{"compound": "VMo2B2 (101)", "space_group": "P4/mbm", "system": "film 5.5 angstroms in thickness", "method": "LDA", "work function [eV]": 4.4}
{"compound": "CdO", "space_group": "I4/m", "system": "(110) surface, 12.8 Å film", "measured": "bulk CdO (rocksalt, Fm-3m): band gap 0.84 eV (300 K, indirect)", "method": "HSE06", "calculated band gap [eV]": 1.8}
{"compound": "TiNbSi (10-10)", "space_group": "P-62m", "system": "film 11.7 angstroms in thickness", "method": "HSE06", "remark": "doubtful: it includes the strain energy of another functional's geometry", "surface energy [J/m²]": 2.7}
{"compound": "PbMn2Cl6 (10-11)", "space_group": "P-31m", "system": "film 12.4 angstroms in thickness", "method": "LDA", "electron affinity [eV]": 4.4}
{"compound": "Hf3RhAu2Al3 (10-10)", "space_group": "P-62m", "system": "film 17.3 angstroms in thickness", "method": "vdW-DF-cx", "remark": "doubtful: it includes the strain energy of another functional's geometry", "surface energy [J/m²]": 2.4}
{"compound": "Ru2Rh2Co", "space_group": "Immm", "method": "mBEEF", "density of states within about 0.4 eV of the Fermi level [states/eV per atom]": 0.991, "spin polarisation near the Fermi level [%]": -3.70, "largest spin moment on one atom [μB]": 1.631}
{"compound": "Ca2Hf3O8 (110)", "space_group": "C2/m", "system": "film 5.5 angstroms in thickness", "method": "PBEsol", "electron affinity [eV]": 2.5}
{"compound": "α-CdP2", "system": "substitutional bromine on the phosphorus site (Br_P) (site 2 of 2), 1/16 substitution", "method": "TM", "remark": "doubtful: it includes the strain energy of another functional's geometry", "substitution energy [eV]": 0.1}
{"compound": "SrPO3F", "space_group": "P21/c", "system": "(001) surface, 10.3 Å film", "method": "HSEsol", "calculated band gap [eV]": 6.6}
{"compound": "SrAgCrSe3", "space_group": "P21/m", "system": "substitutional bromine on the selenium site (Br_Se) (next to 3 Ag and 1 Cr), x_Br = 8.33%", "method": "TASK", "net spin moment of the cell [μB]": 13, "largest spin moment on one atom [μB]": 3.874}
{"compound": "chalcopyrite ZnSnP2", "system": "substitutional sodium on the tin site (Na_Sn), 1/8 substitution", "measured": "undoped ZnSnP2 (I-42d): band gap 1.45 eV (298 K)", "method": "PBEsol", "calculated widest gap near the Fermi level [eV]": 0.702, "calculated gap between filled and empty levels [eV]": 0.000}
{"compound": "Zr5AlSn3", "space_group": "P63/mcm", "system": "neutral native tin interstitial (Sn_i), 36 atoms/cell", "method": "r2SCAN", "density of states within about 0.4 eV of the Fermi level [states/eV per atom]": 0.553}
{"compound": "Mg2Zn3S4Se (100)", "space_group": "I-4m2", "system": "film 7.8 angstroms in thickness", "method": "HSE12", "calculated band gap [eV]": 3.8}
{"compound": "MgBeSnPbP4", "space_group": "I-4", "method": "SevenNet-0 (machine-learned potential)", "elastic Debye temperature [K]": 215.5}
{"compound": "Pd4Ag (001)", "space_group": "Immm", "system": "film 20.8 angstroms in thickness", "method": "HSE06", "work function [eV]": 5.1}
{"compound": "ZrBrCl", "space_group": "P21/m", "system": "nanosheet, 1-layer-thick film", "method": "LDA", "hole mass (harmonic mean over directions) [m_e]": 0.864}
{"compound": "AmCl3", "space_group": "P63/m", "method": "PBEsol+SOC", "remark": "doubtful", "density of states within about 0.4 eV of the Fermi level [states/eV per atom]": 1.229}
{"compound": "Ra2MgMoO6", "space_group": "Fm-3m", "system": "neutral native molybdenum interstitial (Mo_i), supercell size: 30 atoms, reference: pure elements", "method": "PBEsol", "formation energy [eV]": 7.0}
{"compound": "L12 MnPd3", "space_group": "Pm-3m", "method": "PBEsol+SOC", "magnetic moment [μB per atom]": 1.1}
{"compound": "La3Pd5Si", "space_group": "C2/m", "system": "substitutional cobalt on the palladium site (Co_Pd) (12-fold site), 1/20 substitution", "method": "r2SCAN", "lattice constant a [Å]": 10.66, "lattice constant b [Å]": 13.23, "lattice constant c [Å]": 7.485, "mean distance from the doped site to its 2 nearest neighbours [Å]": 2.372, "change in volume per atom [%]": -0.328}
{"compound": "NbMoF6", "space_group": "P4/mmm", "method": "r2SCAN", "remark": "doubtful", "magnetic moment [μB per atom]": 0.3}
{"compound": "Fr2TlAlF6", "space_group": "Fm-3m", "system": "substitutional germanium on the aluminum site (Ge_Al), x_Ge = 14.3%", "method": "r2SCAN", "calculated widest gap near the Fermi level [eV]": 3.581, "calculated gap between filled and empty levels [eV]": 0.715}
{"compound": "V2FePt3 (010)", "space_group": "Cmmm", "system": "film 17.0 angstroms in thickness", "method": "r2SCAN+rVV10", "remark": "not the ground state; doubtful", "calculated band gap [eV]": 0.0}
{"compound": "SnBiSe", "space_group": "P3m1", "system": "substitutional lead on the bismuth site (Pb_Bi) (next to 3 Bi and 3 Se), 1/8 substitution", "method": "r2SCAN+rVV10", "lattice constant a [Å]": 4.290, "lattice constant c [Å]": 11.20, "mean distance from the doped site to its 6 nearest neighbours [Å]": 3.170, "change in volume per atom [%]": -1.387}